compound & symmetry & system & functional & remark & result \\
\hline
H2O adsorbed on Ru(0001) precovered with 6.9 CH3 per nm² & - & 1.02 nm² cell & r2SCAN+rVV10//rev-vdW-DF2 & the same calculation in rev-vdW-DF2 missed its lab check on clean surfaces & adsorption energy E_ads (negative = bound) -0.49 eV; change in adsorption energy relative to the clean surface (positive = weaker binding) 0.26 eV \\
PF3 adsorbed on Ru/Si-terminated CsCl-type RuSi(110) precovered with 12.3 Si per nm² & - & 0.97 nm² cell & r2SCAN+rVV10//rev-vdW-DF2 & the same calculation in rev-vdW-DF2 missed its lab check on clean surfaces & adsorption energy E_ads (negative = bound) -0.75 eV; change in adsorption energy relative to the clean surface (positive = weaker binding) 1.14 eV \\
bixbyite indium oxide & Ia-3, cubic & H(i)–N(O) center, total magnetic moment 1 μB for q = +3 and 0 μB for q = +2, metastable configuration at q = +2 & DD-r2SCAN & it has rearranged away from the named sites; one charge is never the lowest (negative U); the pair isn't bound at some charges & (3+/2+) level relative to the valence band maximum 1.83 eV; (3+/2+) level's depth below the conduction band minimum 1.69 eV \\
interstitial Zr in amorphous Ta50N32O18 & - & initial guess: largest voids, structure relaxed, mean across sites & RPBE on r2SCAN geometries & the same calculation in r2SCAN missed its lab check; a learned potential made the glass; an estimate, as the glass settled further at some sites; single hops understate the barrier to diffusion & transition-state solution energy for the easiest hop, relative to bulk zirconium 0.31 eV \\
Ir(111) + 1/4 ML O (fcc hollows, 2×2) & - & band of the C-H stretch of CH bonded to two C and Ir (the lower in wavenumber of 2 such; one mode per cell) at the reacting site after the step RuCp2 → Ru(C5H5)* + C5H5*, 1.0 nm² supercell & DFT (PBEsol) & the product may have lower forms & average length of the stretching bonds 1.098 Å \\
an O vacancy near the interface of amorphous Al2O3 on bixbyite In2O3(001) & - & 1.1 Å into the amorphous Al2O3 from interface 2, at a site bonded to 3 Al + 1 In & TASK & one site in one model; one charge is only metastable; a nearby site is lower; a lower state of another sort isn't counted; not converged with the cell's size; a lower structure may be missing; the same calculation in HSE06 missed its lab check & +2/0 ionization level above the VBM of bixbyite In2O3 3.25 eV \\
cubic magnesium oxide & Fm-3m, cubic & Re(Mg), defect charge -1, carrier-phonon scattering not included & r2SCAN + T-matrix and Boltzmann transport & this method missed its lab check on dopants that give free carriers; the defect's scattering is probably a little low & k_L (300 K, defect conc. 1e17 cm⁻³) 53.7 W/(m·K); κ_L at room temperature with 1 × 10¹⁸ defects/cm³ 53.1 W/(m·K); κ_lat(300 K) at a defect concentration of 1×10¹⁹ cm⁻³ 48.7 W/(m·K); k_ph (300 K, defect conc. 1e20 cm⁻³) 32.4 W/(m·K); phonon thermal conductivity at room temperature and a defect density of 1 × 10²¹ cm⁻³ 11.7 W/(m·K) \\
near-interfacial O_i defect in an a-HfO2/a-Al2O3 stack & - & a-HfO2, 3.1 Å from interface 1, neighbours 2 Hf + 1 O at q = +2, 3 Hf at q = -2, E_F = VBM of a-HfO2, μ from the O2 molecule & HISS & one site in one model; includes a wider rearrangement of the stack; the defect moves or rebonds away from this site; not converged with the cell's size; not checked against measurements & formation energy, charge state 0 0.66 eV; formation energy, charge state -1 3.12 eV \\
hydroxylated monoclinic ZrO2 (-111) facet with 4.5 μ-OH groups per nm² & - & Hf atom (bonded to 3 N and 2 C, and to 2 O of the surface) of intact adsorbed HfCp(NMe2)3, adsorbate coverage of 0.75 per nm² & PBEsol ΔSCF on r2SCAN+rVV10 geometries & its lab check passed, but had no case like this; partly dissociated, with a bond stretched by over 18%; its calibration, in a metal, may not carry over; at best metastable, as a reacted form is lower; a bond of the surface opens; less sure for a transition metal in a compound & BE(Hf 4f7/2) relative to E_vac of the surface prior to adsorption (single-line experimental calibration) 20.34 eV \\
monoclinic hafnium oxide & - & W(i), spin magnetic moments of 1 and 0 μB in charge states -3 and -4, respectively & r2SCAN meta-GGA & one charge is never the lowest (negative U); one charge would lose its carrier to a band; such values missed their lab check & E(q = -3, R_eq of q = -4) − E(q = -3, R_eq of q = -3) 0.84 eV; Huang–Rhys factor on the q = -3 potential energy surface, starting from the q = -4 structure 38; effective vibrational quantum ħΩ at charge -3 along the generalized coordinate Q between charge states -3 and -4 16 meV; E(q = -4, R_eq of q = -3) − E(q = -4, R_eq of q = -4) 0.94 eV; Huang–Rhys factor on the q = -4 potential energy surface, starting from the q = -3 structure 45; effective vibrational quantum ħΩ at charge -4 along the generalized coordinate Q between charge states -3 and -4 16 meV \\
third transition state in the aqueous cleavage of the Si-N bond of SiF3-N(SiH3)2 (a cluster model of silicon nitride) by H2O2 (keeping its O-O bond) & - & 3 further explicit waters, etchant at 1 mol/L, associative path; at this point: H transfer & ωB97M-V/SMD//B3LYP-D4 & - & Si(central)–N(leaving) Wiberg index 0.59; IAO-derived charge of the silicon center 1.97 e; IAO charge on the leaving N -1.22 e \\
1H-WS2 monolayer (free-standing) with two nearest-possible S vacancies on opposite faces, plus one Br atom & - & - & RPBE-D3(0) on r2SCAN+rVV10 geometries & r2SCAN+rVV10 missed the one such barrier measured; bonds of the sheet break open; new bonds form within the sheet; an electronic state is unsure; partly strain, at r2SCAN+rVV10's lattice constant & energy at the permeation saddle point (free-atom limit taken as zero) 2.61 eV; E_TS for penetration relative to ½ Br2 3.73 eV; penetration TS energy referenced to an adatom on the defect-free sheet 3.33 eV \\
NH2- and H-passivated Si(100)-2×1 with one of each per dimer, lined up on opposite sides of the dimer row & - & reaction N-H* + SiH2(NEt2)2 → N-SiH2(NEt2)* + HNEt2 (first ligand exchange), 1.18 nm² surface cell & rev-vdW-DF2//r2SCAN+rVV10 & r2SCAN+rVV10 missed its lab check on barriers; a higher saddle may lie on the way; crowded by its periodic images; the by-product is still bonded & E(TS) − E(adsorbed products) 0.40 eV \\
O vacancy near the SiO2/strained-Si0.75Ge0.25(001) interface, strain set by Si & - & layer: amorphous SiO2, distance from interface 1: 4.2 Å, bonded atoms: 2 Si & r2SCAN meta-GGA & one site in one model; shallow levels aren't counted & charge state with the lowest formation energy at every Fermi level in the Si0.75Ge0.25 gap 0.00 e \\
orthorhombic molybdenum mononitride & Pnma, orthorhombic & vacancy-mediated migration of Ge, on the Mo site, paired with a V_Mo, axes b < c < a & optB86b-vdW on r2SCAN geometries & not checked against measurements; the perfect host can distort, which makes this less sure; a structure wasn't relaxed in its final electronic state & E_b(solute–vacancy), with E_b > 0 for attraction 0.81 eV \\
Ge–Ge bond scission by HF2⁻ in water for the germanium model cluster Ge(GeH3)(OH)2–GeH3 & - & 1 extra explicit H2O, 1 M etchant, associative mechanism & ωB97M-V/SMD//B3LYP-D4 & this method missed its lab check; with so few waters the separated reactants lie too high, so the etchant seems too reactive & Gibbs energy change ΔG for forming the prereaction complex from the separated reactants at 25 °C 17.5 kJ/mol; ΔG of TS1 for Ge-F bond formation at 25 °C with respect to the separate reactants 56.9 kJ/mol; ΔG(INT1, adduct) at 25 °C relative to separated reactants 35.7 kJ/mol; Gibbs free energy of TS2 (Ge–Ge bond cleavage) relative to the separated reactants at 25 °C 107.7 kJ/mol; Gibbs energy of the 2nd intermediate with respect to the infinitely separated reactants at 25 °C (bond ruptured, new group attached to the centre) 106.7 kJ/mol; ΔG(separated reactants → TS3) at 25 °C with 2 H transfers in TS3 112.8 kJ/mol \\
pristine (110) facet of Ta & - & ordered monolayer of the thiol C11H24S (R-SH → RS* + ½ H2, R = undecyl), coverage 5.21 molecules nm⁻², 2 per surface cell & BEEF-vdW on rev-vdW-DF2 geometries & this kind of calculation missed its lab check; such changes were mostly too negative & ΔΦ -2.42 eV \\
Cu on Ta's site in amorphous TaB2 & - & mean over sites & PBEsol on r2SCAN geometries & not checked against measurements; a learned potential made the glass; some hops differ from the host atom's; only 2 sites gave a value; sites were chosen for an easy hop of the host's atom & vacancy binding energy, E_b, with a neighbouring Ta vacancy (positive if attractive) -0.02 eV \\
amorphous In-Zn-O with In:Zn = 2:1 & - & In atom (with a share of the trapped electrons; neighbours O at 2.08, 2.22, 2.36 and 2.56 Å; nearest metal Zn at 3.11 Å; 2.16 Å from the defect) at interstitial H (charge -1; as a hydroxyl; nearest metals In at 2.2 Å, In at 2.5 Å, Zn at 2.5 Å, In at 2.9 Å and Zn at 3.2 Å) & HSE06 ΔSCF on r2SCAN geometries & not checked against measurements; a learned potential made the glass; it may ionize in a larger cell; metals trap two of the electrons, and in HSE06 such forms are almost never as stable as charge +1; without the cell's charged background, about 0.2 eV higher per unit of positive charge & In 3d core-level shift (CLS) from the mean In binding energy in the pristine film -0.85 eV \\
bare Co(0001) & - & ordered monolayer of the phosphonic acid C18H39O3P (R-PO(OH)2 → RPO3* + H2, R = octadecyl), 3.17 molecules per nm², 1 per cell & rev-vdW-DF2 & - & number of gauche defects in the chains 0 per cell; ⟨N_bonds⟩ (molecule–surface) 6 per molecule; mean d(O_mol–Co_surf) 2.15 Å \\
CH2CCH/MoSi2(110) (tetragonal phase, Mo/Si-terminated) & - & - & rev-vdW-DF2 & this method missed its lab check & reaction energy of formation from gaseous CH4 and gaseous H2 2.64 eV \\
amorphous In-Ga-Zn oxide (In:Ga:Zn = 1:1:2) & - & O atom (of a hydroxyl; neighbours Zn at 2.08 Å (which has 5 O), In at 2.10 Å (5 O), Zn at 2.22 Å (4 O); H at 1.016 Å; 1.02 Å from the defect) at interstitial H (charge -1; as a hydroxyl; nearest metals Zn at 2.2 Å, In at 2.4 Å, Zn at 2.4 Å, Zn at 2.7 Å and Zn at 3.0 Å) & LAK on r2SCAN geometries & such values missed their lab check; a learned potential made the glass; it may ionize in a larger cell; metals trap two of the electrons, and in HSE06 such forms are almost never as stable as charge +1 & nuclear quadrupole coupling constant C_Q of ¹⁷O 5.14 MHz; asymmetry parameter η of the electric field gradient tensor 0.67 \\
perovskite BaTiO3/BaSnO3 (111) superlattice & - & space group C2, fully relaxed cell, 3/1 cation-plane repeat & HSE06 on r2SCAN+rVV10 geometries & not checked against measurements & computed E_g 3.9 eV \\
diamond-cubic germanium & - & S(Ge)–Ga(Ge) center, at the measured lattice, charge 0, spin 1/2, about C3v symmetry, nucleus: Ge with 3 Ge at 2.45 to 2.46 Å and 1 S at 2.48 Å, with the most spin, mean of 3 alike & PBEsol on HSE06 geometries & the cell is far too small for this state; sensitive to the k-mesh & integrated spin magnetization in the atom's Voronoi volume 0.072 electrons \\